DFT results

- Hf2Ti3Ge4 in P21/c, (010) surface, 10.3 Å film: HISS density of states within about 0.2 eV of the Fermi energy 0.461 states/eV per atom
- VNi2Ga in I4/mmm, Nb substituting for V, 1 in 8: r2SCAN (remark: doubtful) substitution energy -0.10 eV
- Mg₂MnGaN₄ in Pmn2₁, orthorhombic, neutral Ga_Mn, supercell of 32 atoms: PBEsol+DMFT maximum PM-phase persistent d-shell moment 1.765 Bohr magnetons, maximum instantaneous local moment of a d shell 2.346 Bohr magnetons
- pyrite-type PbO₂, Cl_O, site fraction 1/16: HSE06 (remark: doubtful: it includes the strain energy of another functional's geometry) substitution energy 1.35 eV
- CaPt3B in P-31m, neutral B interstitial, 30-atom cell, from the pure elements: PET-MAD-S 1.6 (machine-learned potential) defect formation energy 0.28 eV
- ordered Cd₀.₇₅Zn₀.₂₅O in Pmn2₁, orthorhombic, Au_Zn, site fraction 1/4: r2SCAN total magnetic moment per cell 0.959 Bohr magnetons, max. atomic spin moment ms 0.306 Bohr magnetons
- Y₂ZrN₃ in P-3m1, trigonal: PBEsol formation energy -1.90 eV atom⁻¹
- MnFeAl in I4mm, (110) surface, 9.4 Å film: HSE06 (remark: doubtful: it includes the strain energy of another functional's geometry) surface energy γ 1.82 J/m2
- Y₅Cu₄Al (110) in P4/mmm, tetragonal, 7.3 Å thick layer: HSE06 density of states within about 0.2 eV of the Fermi energy 0.651 states/eV per atom
- Co3Al in Fm-3m, (110) surface, 5.9 Å film: r2SCAN calculated band-gap energy 0.00 eV
- Na₂TaVSe₄ in P-6m2, hexagonal, I_Se (3-fold site), site fraction 1/16: mTASK (remark: doubtful) total magnetic moment per cell 9.062 Bohr magnetons
- Ga₄NPAs₂ in I-42m, tetragonal: PBEsol Hill shear modulus 52.76 GPa, Hill-averaged Young's modulus 132.5 GPa, second-order elastic constant C11 139.6 GPa, second-order elastic constant C12 65.75 GPa, second-order elastic constant C13 66.57 GPa, second-order elastic constant C33 137.3 GPa